Simulation summary

francium silver gold sulfide (Fr2AgAuS2) [C2/m, #12] / HSE06 (remark: doubtful: it includes the strain energy of another functional's geometry) / enthalpy of mixing ΔH_mix from the Cmcm end members FrAgS and FrAuS: -1.096 meV atom⁻¹